Q: What does r2SCAN give for Cu2CrScO4 (space group C2/m, monoclinic)?
A: The bulk modulus K is 161 GPa.

Q: What does MACE-MPA-0 (machine-learned potential) give for TaNb2W2Mo (space group Cmmm)?
A: The bulk modulus K is 277 GPa.

Q: What does PET-OMat-S (machine-learned potential) give for AuIn3As2Te2 (space group P-4m2, tetragonal)?
A: The bulk modulus K is 44 GPa.

Task: estimate the PBEsol result for CsRbLi2S2 (space group P4mm, tetragonal).
Answer: bulk modulus K 23 GPa

Q: What does PET-MAD-S 1.6 (machine-learned potential) give for ZrPt2 (space group Immm, orthorhombic)?
A: The bulk modulus K is 161 GPa.

Task: estimate the PBEsol result for ordered Rb1.5K0.5S (space group P-4m2, tetragonal).
Answer: bulk modulus K 18 GPa

Task: estimate the PBEsol result for Ba2CrSbO6 (space group Fm-3m, cubic).
Answer: bulk modulus K 160 GPa

Q: What does PBEsol give for Y2S2Se (space group Immm, orthorhombic)?
A: The bulk modulus K is 54 GPa.

Q: What does PET-OMAD-S (machine-learned potential) give for ZnSnSbP (space group Cc, monoclinic)?
A: The bulk modulus K is 56 GPa.

Task: estimate the PBEsol result for AgPt (space group P4/nmm, tetragonal).
Answer: bulk modulus K 187 GPa

Task: estimate the PBEsol result for LaPtPdAu (space group Pmmm).
Answer: bulk modulus K 137 GPa

Task: estimate the HSE06 result for Nb2Pb (space group I4/mmm, tetragonal).
Answer: bulk modulus K 158 GPa

Q: What does PBEsol give for SrS4 (space group P2/m, monoclinic)?
A: The bulk modulus K is 33 GPa.

Q: What does PET-OMat-S+D3(BJ) (machine-learned potential) give for CuCNSe (space group R3m, rhombohedral)?
A: The bulk modulus K is 49 GPa.

Q: What does PET-OMAD-S (machine-learned potential) give for half-Heusler TiIrSb (space group F-43m)?
A: The bulk modulus K is 178 GPa.

Task: estimate the PET-OMat-S (machine-learned potential) result for Rb2FeIr3As4 (space group C222, orthorhombic).
Answer: bulk modulus K 58 GPa

Q: What does PET-OMat-S (machine-learned potential) give for K3RbBeP2 (space group R3m, rhombohedral)?
A: The bulk modulus K is 16 GPa.

Q: What does MACE-MPA-0+D3(BJ) (machine-learned potential) give for Sc2AsPS8 (space group P1)?
A: The bulk modulus K is 30 GPa.

Task: estimate the HSE06 result for Hf3Ni2Cu (space group P4/mmm).
Answer: bulk modulus K 146 GPa

Task: estimate the HSE06 result for BaZnGa (space group P-6m2, hexagonal).
Answer: bulk modulus K 32 GPa

Task: estimate the PBEsol result for CdHgSTe (space group Pmm2, orthorhombic).
Answer: bulk modulus K 50 GPa

Task: estimate the MACE-MPA-0 (machine-learned potential) result for MgPd2Cu (space group Fm-3m, cubic).
Answer: bulk modulus K 116 GPa

Task: estimate the SevenNet-l3i5 (machine-learned potential) result for Be3CdS2Se2 (space group R3m).
Answer: bulk modulus K 75 GPa

Q: What does PBEsol give for WSe3 (space group Im-3, cubic)?
A: The bulk modulus K is 90 GPa.